SiF2N(CH3)2(ads) → SiFN(CH3)2(ads) + F(ads) on Si-terminated CoSi2(111)
functional: r2SCAN+rVV10//rev-vdW-DF2
remark: not checked against measurements
Δ_rE for separately adsorbed species: 0.84 eV

adsorbed BH2OH on W(110)
functional: rev-vdW-DF2
change in zero-point vibrational energy (ZPVE) upon adsorption: 0.02 eV
net adsorbate charge (Bader partitioning of the electron density): -0.70 e
ΔΦ (after minus before adsorption) at one adsorbate per 1.14 nm²: -0.38 eV
highest harmonic wavenumber of the adsorbate: 3586 cm^-1

low-density amorphous InGaZnO4 (4.75 g/cm³), In atom (neighbours O at 2.04, 2.11, 2.15, 2.20, 2.27 and 2.56 Å; nearest metal Ga at 2.98 Å; 4.57 Å from the defect) at an O vacancy (charge +1; the missing O was bonded to 3 In; nearest metals In at 2.0 Å, In at 2.2 Å, In at 2.3 Å, Ga at 3.3 Å and Ga at 3.7 Å)
functional: LAK on r2SCAN geometries
remark: a learned potential made the glass; this form is never the stable one in HSE06
site-projected s spin magnetisation (PAW sphere): 0.003 electrons
α minus β p-electron population in the atom's PAW sphere: 0.000 electrons
atomic d spin population ρ_d within the PAW radius: 0.000 electrons

gas-phase abstraction Ru(CH3)Cp(CO)2 + H → Ru(CH2)Cp(CO)2 + H2
functional: PBE0-D3(BJ)//ωB97X-D3(BJ)
remark: the same calculation in ωB97M-V missed its lab check on activation energies
H(TS) − H(separated reactants) at 298 K on the doublet (S = 1/2) surface: 12.5 kJ mol⁻¹